Calculated properties

crystal & space group & case & functional & remark & result \\
\hline
beryllium mercury telluride BeHg6Te7 & R3 & - & r2SCAN & - & lattice constant a 12.01 Å; lattice constant c 11.16 Å \\
LiInSe2 & I41/amd & Te substituting for Se, 1 in 16 & r2SCAN & - & lattice constant a 5.650 Å; lattice constant c 11.24 Å; mean distance from the doped site to its 6 nearest neighbours 2.929 Å; change in volume per atom 1.795 % \\
Sr3AsSb & Pmmn & - & r2SCAN & - & lattice constant a 4.771 Å; lattice constant b 7.666 Å; lattice constant c 9.774 Å \\
HfCoPtIn intermetallic & R3m & - & PBEsol & - & lattice constant a 4.514 Å; lattice constant c 11.06 Å \\
cadmium selenide CdSe & Fm-3m & Sb_Se, 1 of 27 replaced & r2SCAN & - & lattice constant a 5.701 Å; mean distance from the doped site to its 6 nearest neighbours 2.933 Å; change in volume per atom 0.802 % \\
FeCoNi3 intermetallic & Cmcm & - & r2SCAN & - & lattice constant a 3.565 Å; lattice constant b 17.34 Å; lattice constant c 3.499 Å; density 8.930 g/cm³; mean distance to the nearest neighbour 2.458 Å; shortest distance between two atoms 2.445 Å \\
copper oxide CuO & P42/mmc & - & r2SCAN & - & lattice constant a 2.895 Å; lattice constant c 5.124 Å \\
SrNiH6 & R-3m & - & r2SCAN & - & lattice constant a 4.694 Å; lattice constant c 11.78 Å \\
LiNaSeO4 & I-4 & N_O, 25% N substitution & HSE06 & - & lattice constant a 5.275 Å; lattice constant c 7.997 Å; mean distance from the doped site to its nearest neighbour 1.738 Å; change in volume per atom 5.508 % \\
Cs3RbTe2 & P-4m2 & Br substituting for Te, 1 in 8 & r2SCAN & - & lattice constant a 6.284 Å; lattice constant c 8.871 Å; mean distance from the doped site to its 8 nearest neighbours 3.923 Å; change in volume per atom 0.430 % \\
GeP & - & Si_P in a sheet, 1 of 18 replaced & r2SCAN & - & lattice constant a 3.651 Å; height between the outermost atoms 4.552 Å; mean distance from the doped site to its 3 nearest neighbours 2.342 Å; change in area per atom 1.047 % \\
magnesium scandium nitride MgSc3N & P1 & O_N (site 2 of 2), 1 of 6 replaced & r2SCAN & - & lattice constant a 3.218 Å; lattice constant b 5.586 Å; lattice constant c 10.70 Å; mean distance from the doped site to its 6 nearest neighbours 2.254 Å; change in volume per atom -0.312 % \\
zirconium tungsten molybdenum sulfide ZrWMo2S8 & P-6m2 & Fe_Mo, 1 of 6 replaced & r2SCAN+rVV10 & - & lattice constant a 3.270 Å; lattice constant c 24.62 Å; mean distance from the doped site to its 6 nearest neighbours 2.335 Å; change in volume per atom -0.392 % \\
bismuth indium sulfide Bi3InS6 & Cmc21 & P_S (site 1 of 4), 1 of 24 replaced & r2SCAN & - & lattice constant a 11.26 Å; lattice constant b 13.88 Å; lattice constant c 6.703 Å; mean distance from the doped site to its nearest neighbour 2.510 Å; change in volume per atom 2.150 % \\
HfTiFe2Ir2Ga2 & P-4m2 & Sn substituting for Ga (site 1 of 2), 1 in 8 & r2SCAN & doubtful & lattice constant a 4.305 Å; lattice constant c 6.142 Å; mean distance from the doped site to its 8 nearest neighbours 2.722 Å; change in volume per atom 2.599 % \\
RuIr6Ga & P4/mmm & Ag substituting for Ru, 1 in 4 & PBEsol & - & lattice constant a 3.829 Å; lattice constant c 7.667 Å; mean distance from the doped site to its 12 nearest neighbours 2.738 Å; change in volume per atom 0.663 % \\
Ge3Si2C & P3m1 & - & PBEsol & - & lattice constant a 3.705 Å; lattice constant c 9.189 Å; density 4.349 g/cm³; mean distance to the nearest neighbour 2.189 Å; shortest distance between two atoms 1.982 Å \\
Ga4In2PSb5 & P3m1 & As_Sb (site 1 of 5), 1 of 20 replaced & r2SCAN & - & lattice constant a 4.334 Å; lattice constant c 21.52 Å; mean distance from the doped site to its 4 nearest neighbours 2.594 Å; change in volume per atom -0.951 % \\
ZrNaRb2OF5 & I4mm & - & HSE06 & - & lattice constant a 6.185 Å \\
AlIn2PAs2 & P3m1 & Ge_Al (next to 1 As and 3 P), 1 of 8 replaced & r2SCAN & - & lattice constant a 4.180 Å; lattice constant c 20.42 Å; mean distance from the doped site to its 4 nearest neighbours 2.548 Å; change in volume per atom 0.453 % \\
copper manganese telluride CuMnTe2 & P-4m2 & Cd_Mn, 10% Cd substitution & r2SCAN & - & lattice constant a 4.280 Å; lattice constant c 6.093 Å; mean distance from the doped site to its 4 nearest neighbours 2.817 Å; change in volume per atom 0.608 % \\
cadmium antimonide CdSb2 & I4122 & Pb_Sb, 1 of 16 replaced & r2SCAN & - & lattice constant a 8.741 Å; lattice constant c 5.058 Å; mean distance from the doped site to its 4 nearest neighbours 3.026 Å; change in volume per atom 0.234 % \\
sodium gallium chloride NaGaCl4 & P212121 & - & PBEsol & - & lattice constant a 6.164 Å; lattice constant b 9.805 Å; lattice constant c 10.37 Å \\
Mo4TiS8Se2 & - & W_Mo (site 2 of 4) in a sheet, 1 of 8 replaced & PBEsol & - & lattice constant a 3.187 Å; lattice constant b 13.97 Å; height between the outermost atoms 3.324 Å; mean distance from the doped site to its 6 nearest neighbours 2.399 Å; change in area per atom 0.040 % \\